First-principles data

With scalar-relativistic r²SCAN, we obtain for a single gas-phase pair of neutral Sr and Re atoms (interaction energy as a fraction of the bare internuclear repulsion, lowest state identified) (remark: not checked against measurements; lacks spin-orbit coupling, which matters here) a V(r)/[Z₁Z₂e²/(4πε₀r)] at a separation of 1.8 Å of 0.000238, a V(r)/[Z₁Z₂e²/(4πε₀r)] at a separation of 2 Å of 7.66e-05, a V(r)/[Z₁Z₂e²/(4πε₀r)] at a separation of 2.2 Å of 4.31e-06, a V(r)/[Z₁Z₂e²/(4πε₀r)] at a separation of 2.4 Å of -2.91e-05 and a V(r)/[Z₁Z₂e²/(4πε₀r)] at a separation of 2.6 Å of -3.86e-05. Calculations on a single gas-phase pair of neutral Al and Fe atoms (interaction energy as a fraction of the bare internuclear repulsion, lowest state identified) with scalar-relativistic r²SCAN (remark: not checked against measurements) yield a V(r)/[Z₁Z₂e²/(4πε₀r)] at a separation of 0.15 Å of 0.352, a V(r)/[Z₁Z₂e²/(4πε₀r)] at a separation of 0.2 Å of 0.268, a V(r)/[Z₁Z₂e²/(4πε₀r)] at a separation of 0.25 Å of 0.214, a V(r)/[Z₁Z₂e²/(4πε₀r)] at a separation of 0.3 Å of 0.170, a V(r)/[Z₁Z₂e²/(4πε₀r)] at a separation of 0.35 Å of 0.134 and a V(r)/[Z₁Z₂e²/(4πε₀r)] at a separation of 0.4 Å of 0.106. With scalar-relativistic r²SCAN, we obtain for a single gas-phase pair of neutral Be and Sc atoms (interaction energy as a fraction of the bare internuclear repulsion, lowest state identified) (remark: not checked against measurements) a V(r)/[Z₁Z₂e²/(4πε₀r)] at a separation of 2.2 Å of -0.00126. Calculations on a single gas-phase pair of neutral Mg and Sc atoms (interaction energy as a fraction of the bare internuclear repulsion, lowest state identified) with scalar-relativistic r²SCAN (remark: not checked against measurements) yield a V(r)/[Z₁Z₂e²/(4πε₀r)] at a separation of 2.8 Å of -0.000196. Calculations on a single gas-phase pair of neutral K and Br atoms (interaction energy as a fraction of the bare internuclear repulsion, lowest state identified) with scalar-relativistic r²SCAN (remark: not checked against measurements) yield a V(r)/[Z₁Z₂e²/(4πε₀r)] at a separation of 0.5 Å of 0.0651, a V(r)/[Z₁Z₂e²/(4πε₀r)] at a separation of 0.6 Å of 0.0441, a V(r)/[Z₁Z₂e²/(4πε₀r)] at a separation of 0.7 Å of 0.0318, a V(r)/[Z₁Z₂e²/(4πε₀r)] at a separation of 0.8 Å of 0.0238, a V(r)/[Z₁Z₂e²/(4πε₀r)] at a separation of 0.9 Å of 0.0179 and a V(r)/[Z₁Z₂e²/(4πε₀r)] at a separation of 1 Å of 0.0134. Calculations on an isolated pair of neutral Tc and Tl atoms (lowest electronic state found, the interaction energy over the bare nuclei's repulsion) with scalar-relativistic r²SCAN (remark: not checked against measurements) yield a V(r)/[Z₁Z₂e²/(4πε₀r)] at a separation of 0.9 Å of 0.00815 and a V(r)/[Z₁Z₂e²/(4πε₀r)] at a separation of 1 Å of 0.00568. Calculations on a single gas-phase pair of neutral N and Te atoms (interaction energy as a fraction of the bare internuclear repulsion, lowest state identified) with scalar-relativistic r²SCAN (remark: not checked against measurements) yield a V(r)/[Z₁Z₂e²/(4πε₀r)] at a separation of 0.15 Å of 0.339, a V(r)/[Z₁Z₂e²/(4πε₀r)] at a separation of 0.2 Å of 0.261, a V(r)/[Z₁Z₂e²/(4πε₀r)] at a separation of 0.25 Å of 0.202, a V(r)/[Z₁Z₂e²/(4πε₀r)] at a separation of 0.3 Å of 0.159, a V(r)/[Z₁Z₂e²/(4πε₀r)] at a separation of 0.35 Å of 0.129 and a V(r)/[Z₁Z₂e²/(4πε₀r)] at a separation of 0.4 Å of 0.107. With scalar-relativistic r²SCAN, we obtain for a single gas-phase pair of neutral B and Hf atoms (interaction energy as a fraction of the bare internuclear repulsion, lowest state identified) (remark: not checked against measurements; lacks spin-orbit coupling, which matters here) a V(r)/[Z₁Z₂e²/(4πε₀r)] at a separation of 1.3 Å of 0.00192, a V(r)/[Z₁Z₂e²/(4πε₀r)] at a separation of 1.4 Å of 0.00106, a V(r)/[Z₁Z₂e²/(4πε₀r)] at a separation of 1.5 Å of 0.000423, a V(r)/[Z₁Z₂e²/(4πε₀r)] at a separation of 1.6 Å of -7.5e-05 and a V(r)/[Z₁Z₂e²/(4πε₀r)] at a separation of 1.8 Å of -0.000735. With scalar-relativistic r²SCAN, we obtain for a single gas-phase pair of neutral Ne and Lu atoms (interaction energy as a fraction of the bare internuclear repulsion, lowest state identified) (remark: not checked against measurements) a V(r)/[Z₁Z₂e²/(4πε₀r)] at a separation of 1.2 Å of 0.00375, a V(r)/[Z₁Z₂e²/(4πε₀r)] at a separation of 1.3 Å of 0.00264, a V(r)/[Z₁Z₂e²/(4πε₀r)] at a separation of 1.4 Å of 0.00183, a V(r)/[Z₁Z₂e²/(4πε₀r)] at a separation of 1.5 Å of 0.00126, a V(r)/[Z₁Z₂e²/(4πε₀r)] at a separation of 1.6 Å of 0.000867 and a V(r)/[Z₁Z₂e²/(4πε₀r)] at a separation of 1.8 Å of 0.000415. Calculations on a single gas-phase pair of neutral Ga and Xe atoms (interaction energy as a fraction of the bare internuclear repulsion, lowest state identified) with scalar-relativistic r²SCAN (remark: not checked against measurements) yield a V(r)/[Z₁Z₂e²/(4πε₀r)] at a separation of 1.3 Å of 0.00309, a V(r)/[Z₁Z₂e²/(4πε₀r)] at a separation of 1.4 Å of 0.00232, a V(r)/[Z₁Z₂e²/(4πε₀r)] at a separation of 1.5 Å of 0.00174, a V(r)/[Z₁Z₂e²/(4πε₀r)] at a separation of 1.6 Å of 0.00131, a V(r)/[Z₁Z₂e²/(4πε₀r)] at a separation of 1.8 Å of 0.000740 and a V(r)/[Z₁Z₂e²/(4πε₀r)] at a separation of 2 Å of 0.000416. Calculations on a single gas-phase pair of neutral K and Cd atoms (interaction energy as a fraction of the bare internuclear repulsion, lowest state identified) with scalar-relativistic r²SCAN (remark: not checked against measurements) yield a V(r)/[Z₁Z₂e²/(4πε₀r)] at a separation of 1.2 Å of 0.00580, a V(r)/[Z₁Z₂e²/(4πε₀r)] at a separation of 1.3 Å of 0.00435, a V(r)/[Z₁Z₂e²/(4πε₀r)] at a separation of 1.4 Å of 0.00327, a V(r)/[Z₁Z₂e²/(4πε₀r)] at a separation of 1.5 Å of 0.00247, a V(r)/[Z₁Z₂e²/(4πε₀r)] at a separation of 1.6 Å of 0.00188 and a V(r)/[Z₁Z₂e²/(4πε₀r)] at a separation of 1.8 Å of 0.00113. Calculations on a single gas-phase pair of neutral Be and B atoms (interaction energy as a fraction of the bare internuclear repulsion, lowest state identified) with scalar-relativistic r²SCAN (remark: not checked against measurements) yield a V(r)/[Z₁Z₂e²/(4πε₀r)] at a separation of 1.2 Å of 0.0132, a V(r)/[Z₁Z₂e²/(4πε₀r)] at a separation of 1.3 Å of 0.00486, a V(r)/[Z₁Z₂e²/(4πε₀r)] at a separation of 1.4 Å of -0.00110 and a V(r)/[Z₁Z₂e²/(4πε₀r)] at a separation of 1.5 Å of -0.00510. Calculations on a single gas-phase pair of neutral B and Kr atoms (interaction energy as a fraction of the bare internuclear repulsion, lowest state identified) with scalar-relativistic r²SCAN (remark: not checked against measurements) yield a V(r)/[Z₁Z₂e²/(4πε₀r)] at a separation of 0.9 Å of 0.0238, a V(r)/[Z₁Z₂e²/(4πε₀r)] at a separation of 1 Å of 0.0172, a V(r)/[Z₁Z₂e²/(4πε₀r)] at a separation of 1.1 Å of 0.0123, a V(r)/[Z₁Z₂e²/(4πε₀r)] at a separation of 1.2 Å of 0.00878, a V(r)/[Z₁Z₂e²/(4πε₀r)] at a separation of 1.3 Å of 0.00627 and a V(r)/[Z₁Z₂e²/(4πε₀r)] at a separation of 1.4 Å of 0.00452. With scalar-relativistic r²SCAN, we obtain for a single gas-phase pair of neutral Se and Pb atoms (interaction energy as a fraction of the bare internuclear repulsion, lowest state identified) (remark: not checked against measurements; lacks spin-orbit coupling, which matters here) a V(r)/[Z₁Z₂e²/(4πε₀r)] at a separation of 1.1 Å of 0.00416, a V(r)/[Z₁Z₂e²/(4πε₀r)] at a separation of 1.2 Å of 0.00291, a V(r)/[Z₁Z₂e²/(4πε₀r)] at a separation of 1.3 Å of 0.00204, a V(r)/[Z₁Z₂e²/(4πε₀r)] at a separation of 1.4 Å of 0.00141, a V(r)/[Z₁Z₂e²/(4πε₀r)] at a separation of 1.5 Å of 0.000945 and a V(r)/[Z₁Z₂e²/(4πε₀r)] at a separation of 1.6 Å of 0.000601. With scalar-relativistic r²SCAN, we obtain for a single gas-phase pair of neutral Ne and Br atoms (interaction energy as a fraction of the bare internuclear repulsion, lowest state identified) (remark: not checked against measurements) a V(r)/[Z₁Z₂e²/(4πε₀r)] at a separation of 0.15 Å of 0.344, a V(r)/[Z₁Z₂e²/(4πε₀r)] at a separation of 0.2 Å of 0.267, a V(r)/[Z₁Z₂e²/(4πε₀r)] at a separation of 0.25 Å of 0.213, a V(r)/[Z₁Z₂e²/(4πε₀r)] at a separation of 0.3 Å of 0.168, a V(r)/[Z₁Z₂e²/(4πε₀r)] at a separation of 0.35 Å of 0.133 and a V(r)/[Z₁Z₂e²/(4πε₀r)] at a separation of 0.4 Å of 0.107. With scalar-relativistic r²SCAN, we obtain for an isolated pair of neutral La and Au atoms (lowest electronic state found, the interaction energy over the bare nuclei's repulsion) (remark: not checked against measurements; r2SCAN's free La atom has a configuration that isn't the lowest in CCSD(T)) a V(r)/[Z₁Z₂e²/(4πε₀r)] at a separation of 2 Å of 2.63e-05, a V(r)/[Z₁Z₂e²/(4πε₀r)] at a separation of 2.2 Å of -6.18e-05 and a V(r)/[Z₁Z₂e²/(4πε₀r)] at a separation of 2.4 Å of -0.000113. Calculations on a single gas-phase pair of neutral He and Ag atoms (interaction energy as a fraction of the bare internuclear repulsion, lowest state identified) with scalar-relativistic r²SCAN (remark: not checked against measurements) yield a V(r)/[Z₁Z₂e²/(4πε₀r)] at a separation of 0.3 Å of 0.184, a V(r)/[Z₁Z₂e²/(4πε₀r)] at a separation of 0.35 Å of 0.148, a V(r)/[Z₁Z₂e²/(4πε₀r)] at a separation of 0.4 Å of 0.119, a V(r)/[Z₁Z₂e²/(4πε₀r)] at a separation of 0.45 Å of 0.0958, a V(r)/[Z₁Z₂e²/(4πε₀r)] at a separation of 0.5 Å of 0.0777 and a V(r)/[Z₁Z₂e²/(4πε₀r)] at a separation of 0.6 Å of 0.0525. With scalar-relativistic r²SCAN, we obtain for a single gas-phase pair of neutral Ne and Ta atoms (interaction energy as a fraction of the bare internuclear repulsion, lowest state identified) (remark: not checked against measurements) a V(r)/[Z₁Z₂e²/(4πε₀r)] at a separation of 0.25 Å of 0.166, a V(r)/[Z₁Z₂e²/(4πε₀r)] at a separation of 0.3 Å of 0.128, a V(r)/[Z₁Z₂e²/(4πε₀r)] at a separation of 0.35 Å of 0.0991, a V(r)/[Z₁Z₂e²/(4πε₀r)] at a separation of 0.4 Å of 0.0780, a V(r)/[Z₁Z₂e²/(4πε₀r)] at a separation of 0.45 Å of 0.0624 and a V(r)/[Z₁Z₂e²/(4πε₀r)] at a separation of 0.5 Å of 0.0504. With scalar-relativistic r²SCAN, we obtain for a single gas-phase pair of neutral Nb and Cs atoms (interaction energy as a fraction of the bare internuclear repulsion, lowest state identified) (remark: not checked against measurements) a V(r)/[Z₁Z₂e²/(4πε₀r)] at a separation of 1.4 Å of 0.00257, a V(r)/[Z₁Z₂e²/(4πε₀r)] at a separation of 1.5 Å of 0.00186, a V(r)/[Z₁Z₂e²/(4πε₀r)] at a separation of 1.6 Å of 0.00134, a V(r)/[Z₁Z₂e²/(4πε₀r)] at a separation of 1.8 Å of 0.000668, a V(r)/[Z₁Z₂e²/(4πε₀r)] at a separation of 2 Å of 0.000312 and a V(r)/[Z₁Z₂e²/(4πε₀r)] at a separation of 2.2 Å of 0.000121. With scalar-relativistic r²SCAN, we obtain for a single gas-phase pair of neutral Rb and Xe atoms (interaction energy as a fraction of the bare internuclear repulsion, lowest state identified) (remark: not checked against measurements) a V(r)/[Z₁Z₂e²/(4πε₀r)] at a separation of 0.3 Å of 0.121, a V(r)/[Z₁Z₂e²/(4πε₀r)] at a separation of 0.35 Å of 0.0962, a V(r)/[Z₁Z₂e²/(4πε₀r)] at a separation of 0.4 Å of 0.0756, a V(r)/[Z₁Z₂e²/(4πε₀r)] at a separation of 0.45 Å of 0.0606, a V(r)/[Z₁Z₂e²/(4πε₀r)] at a separation of 0.5 Å of 0.0498 and a V(r)/[Z₁Z₂e²/(4πε₀r)] at a separation of 0.6 Å of 0.0349. With scalar-relativistic r²SCAN, we obtain for a single gas-phase pair of neutral La and W atoms (interaction energy as a fraction of the bare internuclear repulsion, lowest state identified) (remark: not checked against measurements) a V(r)/[Z₁Z₂e²/(4πε₀r)] at a separation of 0.4 Å of 0.0576, a V(r)/[Z₁Z₂e²/(4πε₀r)] at a separation of 0.45 Å of 0.0448, a V(r)/[Z₁Z₂e²/(4πε₀r)] at a separation of 0.5 Å of 0.0357, a V(r)/[Z₁Z₂e²/(4πε₀r)] at a separation of 0.6 Å of 0.0235, a V(r)/[Z₁Z₂e²/(4πε₀r)] at a separation of 0.7 Å of 0.0156 and a V(r)/[Z₁Z₂e²/(4πε₀r)] at a separation of 0.8 Å of 0.0106. Calculations on a single gas-phase pair of neutral Nb and Au atoms (interaction energy as a fraction of the bare internuclear repulsion, lowest state identified) with scalar-relativistic r²SCAN (remark: not checked against measurements) yield a V(r)/[Z₁Z₂e²/(4πε₀r)] at a separation of 1.4 Å of 0.00120, a V(r)/[Z₁Z₂e²/(4πε₀r)] at a separation of 1.5 Å of 0.000808, a V(r)/[Z₁Z₂e²/(4πε₀r)] at a separation of 1.6 Å of 0.000527, a V(r)/[Z₁Z₂e²/(4πε₀r)] at a separation of 1.8 Å of 0.000178, a V(r)/[Z₁Z₂e²/(4πε₀r)] at a separation of 2 Å of -4.45e-06 and a V(r)/[Z₁Z₂e²/(4πε₀r)] at a separation of 2.2 Å of -9.75e-05. With scalar-relativistic r²SCAN, we obtain for a single gas-phase pair of neutral Mo and Tl atoms (interaction energy as a fraction of the bare internuclear repulsion, lowest state identified) (remark: not checked against measurements; lacks spin-orbit coupling, which matters here) a V(r)/[Z₁Z₂e²/(4πε₀r)] at a separation of 1.8 Å of 0.000406, a V(r)/[Z₁Z₂e²/(4πε₀r)] at a separation of 2 Å of 0.000182, a V(r)/[Z₁Z₂e²/(4πε₀r)] at a separation of 2.2 Å of 5.71e-05, a V(r)/[Z₁Z₂e²/(4πε₀r)] at a separation of 2.4 Å of -3.4e-06 and a V(r)/[Z₁Z₂e²/(4πε₀r)] at a separation of 2.6 Å of -3.24e-05. Calculations on a single gas-phase pair of neutral Si and Tl atoms (interaction energy as a fraction of the bare internuclear repulsion, lowest state identified) with scalar-relativistic r²SCAN (remark: not checked against measurements; lacks spin-orbit coupling, which matters here) yield a V(r)/[Z₁Z₂e²/(4πε₀r)] at a separation of 1 Å of 0.00834, a V(r)/[Z₁Z₂e²/(4πε₀r)] at a separation of 1.1 Å of 0.00585, a V(r)/[Z₁Z₂e²/(4πε₀r)] at a separation of 1.2 Å of 0.00413, a V(r)/[Z₁Z₂e²/(4πε₀r)] at a separation of 1.3 Å of 0.00293, a V(r)/[Z₁Z₂e²/(4πε₀r)] at a separation of 1.4 Å of 0.00206 and a V(r)/[Z₁Z₂e²/(4πε₀r)] at a separation of 1.5 Å of 0.00142.